DFT results

* Al5InAs5P (Cm): DFT (PBEsol) (remark: doubtful: it includes the strain energy of another functional's geometry) E_mix (ref. In6As5P and Al6As5P, both Cm) 5.086 meV per atom